Simulation summary

Calculations on (cyclopentadienyl)trimethoxohafnium adsorbed on a full inhibitor layer of bis(dimethylamino)dimethylsilane (bound by SiMe2(NMe2)2 + H* → SiC4H12N* + C2H7N; 2.1 per nm²) on amorphous SiO2 with 4.1 OH per nm² (1.45 nm² cell) with ωB97M-V//r²SCAN+rVV10 (remark: not checked against measurements; one patch of a glass that a learned potential made; the slab has a lower form) yield a molecular adsorption energy (negative if bound) of -0.92 eV.